cubic diamond (C), S–C defect pair (S$_{\mathrm{C}}$–C$_{\mathrm{i}}$), charge +1, spin 1/2, about C1 symmetry, nucleus: C with 4 C at 1.47 to 1.60 Å, 2.16 Å from the atom with the most spin
functional: HSE06
isotropic ¹³C hyperfine coupling constant: 67.8 MHz
dipolar ¹³C hyperfine coupling constant T (A∥ = a$_{iso}$ + 2T): 5.77 MHz
N↑ − N↓ in the atom's Voronoi cell: 0.044 electrons
s-orbital spin population in the atom's PAW sphere: 0.009 electrons
p-orbital spin population in the atom's PAW sphere: 0.025 electrons

zinc-blende SiC, Mg on the Si site (Mg$_{\mathrm{Si}}$), 3C polytype, charge +1, spin 3/2, about Td symmetry, nucleus: C with 3 Si at 1.86 Å and 1 Mg at 2.13 Å, with the most spin, mean of 4 alike
functional: r2SCAN on HSE06 geometries
remark: in a test radical the isotropic part was over 25% off the all-electron value
isotropic ¹³C hyperfine coupling constant: 21.5 MHz
dipolar ¹³C hyperfine coupling constant T (A∥ = a$_{iso}$ + 2T): 13.8 MHz